A film with its surfaces parallel to the (0001) planes of magnesium iron germanide (MgFe6Ge4) (about 13 Å thick (on the ordered crystal's own axes), with Si for the outermost Ge) was studied in DFT (PBEsol), where its mean distance to the nearest neighbour equals 2.453 Å, its height between the outermost atoms equals 11.74 Å and its distance from a replaced site to the nearest atom of the rest of the film equals 2.569 Å.

the Ti-Mo compound Ti4Mo3 (space group No. 8) was studied in EAM (force field) (remark: without LO-TO splitting), where its highest zone-center phonon equals 310 cm-1.

Within hybrid DFT (HSE06), the (100) surface of ZnO (space group Pnma) (14.2 Å film) is found to have a calculated band gap of 2.6 eV. Experimentally, bulk ZnO (phase not stated) has a band gap of 3.2 eV (near room temperature).

magnesium cadmium telluride (Mg4CdTe5) (space group No. 160) was studied in HLE16, where its mean electronic relative permittivity equals 4.639, its long-wavelength refractive index (mean over directions) equals 2.154 and its birefringence (extraordinary less ordinary index) equals -0.014.

The (110) surface plane of Ta-Cu compound TaCu5 (space group No. 123) (3.8 Å film) was studied in hybrid DFT (HSE06), where its work function equals 4.3 eV.

As2 In7 N2 P3 (space group No. 1) was studied in hybrid DFT (HSE06), where its calculated widest gap near the Fermi level equals 0.347 eV and its calculated gap between filled and empty levels equals 0.347 eV.

A neutral Si vacancy (4-fold site) in YIrPtSi2 (space group P4/nmm) (40-atom cell) was studied in DFT (r2SCAN), where its mean outward shift of the defect site's first shell of neighbours equals 0.029 Å and its largest shift of a host atom equals 0.057 Å.

Within r2SCAN+rVV10, the Hf-Zr-Ni compound Hf3ZrNi6 (space group No. 8) is found to have a volume of 15 Å³/atom.